amorphous In<sub>3</sub>GaZn<sub>2</sub>O<sub>8</sub> with an amorphous Al<sub>2</sub>O<sub>3</sub> overlayer, O vacancy with added H (charge +3; 1.2 Å into the amorphous In3GaZn2O8 from the interface; nearest its centre are H at 0.0 Å, O at 1.0 Å and O at 1.9 Å) in a stack by PBEsol on HSE06 geometries (remark: atoms' shifts narrowly missed their lab check; one small model of the interface; includes a wider rearrangement of the stack; atoms move off their sites; the passivant doesn't stay bonded at the defect) => initial-state Al 2p binding-energy shift caused by the defect (one atom 3.6 Å from the defect's centre) 0.29 eV, initial-state Zn 2p binding-energy shift caused by the defect (one atom 3.7 Å from the defect's centre) 0.56 eV, initial-state O 1s binding-energy shift caused by the defect (one atom 3.8 Å from the defect's centre, the lower in value of 2 sorts there) 0.31 eV, initial-state O 1s binding-energy shift caused by the defect (one atom 3.8 Å from the defect's centre, the higher in value of 2 sorts there) 1.08 eV
Mo<sub>2</sub>C (#60), interstitial B diffusion, in the slowest direction, along [010] by r2SCAN + harmonic transition-state theory (remark: not checked against measurements; one saddle of the network is mostly a move of host atoms, with an assumed prefactor; most of the impurity would be trapped at vacancies, so a measured diffusivity would be lower) => log10 of the diffusivity in m²/s (100 °C) -43.6, log10 of the diffusivity in m²/s (400 °C) -26.8, log10 of the diffusivity in m²/s (800 °C) -19.0, activation energy of diffusion (Arrhenius slope at 400 °C) 2.79 eV, log10 of the diffusion prefactor D0 in m²/s (400 °C) -5.9
the reaction Al(CH2CHCH2)I2* → AlI2* + CH2CHCH2* on Al-terminated Ni2Al3(10-11) by harmonic transition-state theory on RPBE//rev-vdW-DF2 (remark: the barrier may be too low, as DFT didn't follow the whole path) => log10 of the forward rate constant in s⁻¹ (200 °C) 4.9, log10 of the forward rate constant in s⁻¹ (300 °C) 6.2, log10 of the forward rate constant in s⁻¹ (400 °C) 7.2, log10 of the backward rate constant in s⁻¹ (300 °C, per site at unit coverages) 3.4, log10 of the reaction probability per collision from the gas (300 °C) 0.0
thermal ALD of MoSi<sub>2</sub> films on a (10-11)-oriented, Si-terminated hexagonal MoSi<sub>2</sub> substrate by successive exposures to MoBr<sub>4</sub> and Si<sub>3</sub>H<sub>8</sub>, doses: 10 Pa for 2 s then 100 Pa for 10 s, with 5 s purges by a mean-field microkinetic model on r2SCAN+rVV10//rev-vdW-DF2 (worse than guessing on published processes) (remark: this model missed its lab check; growth from the precursor alone may be false; some by-products' volatility is assumed; saturation is unsure, as dense layers rebuild the surface; no growth of MoSi2, with solid MoBr2 favoured; that may be false, as this functional puts deposition too far uphill) => net Mo growth per cycle (100 °C) 0.00 atoms/nm², net Si growth per cycle (100 °C) 0.00 atoms/nm²
zinc blende SiGe (#216), Zn<sub>Si</sub> center, an ordered alloy, charge -1, spin 1/2, about Cs symmetry, nucleus: Si with 4 Ge at 2.40 to 2.41 Å, 6.08 Å from the atom with the most spin by HSE06 hybrid DFT (remark: probably depends on the cell's size; the isotropic part lacks core polarization) => principal ²⁹Si hyperfine value (smallest in size) -4.08 MHz, principal ²⁹Si hyperfine value (middle in size) -4.22 MHz, principal ²⁹Si hyperfine value (largest in size) -15.2 MHz
ZB GaAs, (Te<sub>As</sub> + H<sub>i</sub>) complex, in its lowest form at each charge by HSE06 hybrid DFT (remark: the pair may not be bound) => lowest principal value of the elastic dipole (positive if it expands the crystal) (charge +2, Fermi level at the valence band top) 10.9 eV, middle principal value of the elastic dipole (positive if it expands the crystal) (charge +2, Fermi level at the valence band top) 11.6 eV, highest principal value of the elastic dipole (positive if it expands the crystal) (charge +2, Fermi level at the valence band top) 14.9 eV
bulk GaSb (F-43m) in which 3.12% of the gallium sites are occupied by yttrium (impurity density 5.5×10²⁰ cm⁻³), periodic array of neutral dopants, at the undoped r2SCAN+rVV10 lattice, site symmetry 3m, no spin-orbit coupling by TASK on r2SCAN geometries (remark: not checked against measurements; another form is close in energy, and other methods may prefer it) => shift on doping of the lowest level into which the valence band edge splits 0.051 eV, spectral weight of the lowest level into which the valence band edge splits 86 %, shift on doping of the second-lowest level into which the valence band edge splits 0.114 eV, spectral weight of the second-lowest level into which the valence band edge splits 8 %
CoSi<sub>2</sub> (#225), fluorite-type structure, in shear on (110) along [1-10], other stresses relaxed by DFT (PBEsol) => true shear stress (at 1.4% shear strain) 0.72 GPa, true shear stress (at 3.5% shear strain) 1.78 GPa, true shear stress (at 7% shear strain) 3.55 GPa, true shear stress (at 10.5% shear strain) 5.43 GPa, true shear stress (at 14% shear strain) 7.33 GPa, true shear stress (at 17.5% shear strain) 9.26 GPa
ScAl<sub>7</sub>N<sub>8</sub> (#8), Ag<sub>Al</sub> center, an ordered alloy, on the 2a site with 4 N neighbours at a mean 1.91 Å by HSE06 hybrid DFT => zero phonon line (electron capture at charge -1) 3.10 eV, relaxation energy (electron capture at charge -1) 0.56 eV, mean phonon energy (electron capture at charge -1) 79 meV, lower bound on the Huang Rhys factor (electron capture at charge -1) 7.1, classical barrier to nonradiative capture (electron capture at charge -1) 2.91 eV, emission peak if radiative (electron capture at charge -1) 2.54 eV
TiAl<sub>3</sub> (#139), S bound to the Al vacancy, the lowest of the inequivalent Al sites by RPBE on rescaled r2SCAN geometries (remark: not checked against measurements) => log10 of the vacancies per host atom needed to trap half of the S (100 °C) -57.1, log10 of the vacancies per host atom needed to trap half of the S (400 °C) -32.0, log10 of the vacancies per host atom needed to trap half of the S (800 °C) -20.4
elementary reaction Ta(CH<sub>3</sub>)<sub>3</sub>(NH<sub>2</sub>)Cl<sub>2</sub>* + H* → Ta(CH<sub>3</sub>)<sub>2</sub>(NH<sub>2</sub>)Cl<sub>2</sub>* + CH<sub>4</sub>* on ε-TaN(10-11) with N termination by harmonic transition-state theory on optB88-vdW//rev-vdW-DF2 (remark: the same calculation in rev-vdW-DF2 missed its lab check on barriers; a bond is so stretched that an adsorbate may be little more than its pieces; a pose with a barely broken bond is lower; the barrier may be far too high, as the path may not begin at the reactant's lowest pose; the path may not begin at the reactant's pose; no saddle, as the path falls straight to the products) => log10 of the forward rate constant in s⁻¹ (200 °C, per site at unit coverages) -2.6, log10 of the forward rate constant in s⁻¹ (300 °C, per site at unit coverages) 0.1, log10 of the forward rate constant in s⁻¹ (400 °C, per site at unit coverages) 1.9
amorphous mixed oxide of indium, gallium and zinc in the atomic proportions 4:1:1, O atom (bonded to 1 In, 1 Ga and 2 Zn; 3.13 Å from the defect) at an O vacancy (charge 0; the missing O was bonded to 2 In, 1 Ga and 1 Zn; nearest metals Zn at 1.7 Å, Ga at 2.0 Å, In at 2.4 Å, In at 2.6 Å and Ga at 3.2 Å) by HSE06 on r2SCAN geometries (remark: such values missed their lab check; a learned potential made the glass) => quadrupole coupling C_Q of ¹⁷O 2.59 MHz